DFT results

r²SCAN run on orthorhombic NbPdSi [Pnma] finished: average volume per atom = 15.1 Å3/atom
GGA-PBE run on LiBaPt [P63/mmc], (10-11) surface finished: workfunction = 2.55 eV
r²SCAN run on CsNa3TiO4 [Cmcm] finished: calculated Eg = 3.92 eV
vdW-DF3-opt2 run on trigonal BaCaN [P-3m1] finished: ΔEf = -0.71 eV atom⁻¹
PBE barriers and bonds in kinetic Monte Carlo run on Pd on the Rh(100) seed (0.5 ML/s deposition at 425 K) finished: log₁₀ of the island number density in cm⁻² = 12.73, exposed seed area fraction after 1 ML of deposition = 16.7 %
GGA-PBE run on SrPd3 [Pm-3m], (100) surface, another cut finished: γ_surf = 0.98 J/m2
r²SCAN run on orthorhombic Bi2NaO6Sr [Pmc21] finished: ΔEf = -1.63 eV atom⁻¹
r²SCAN run on Pt2Mo-type MoNi2 [Immm] finished: average volume per atom = 12.0 Å3/atom